Computed values

[PW6B95-D3(BJ)//ωB97X-D3(BJ)] reactant complex of the gas-phase abstraction Ru(chd)(CO)3 + H → Ru(cyclo[CH2CHCHCHCHCH])(CO)3 + H2, doublet; chd: 1,3-cyclohexadiene (remark: not checked against measurements): ΔH_298 with respect to the isolated reactants = -88.3 kJ/mol
[RPBE//rev-vdW-DF2] the reaction SiCl3F* → SiCl2F* + Cl* on Si-terminated hexagonal MoSi2(10-11) (remark: the reactant is unbound in this method, so this means little): barrier height from the adsorbed reactant to the transition state = 1.01 eV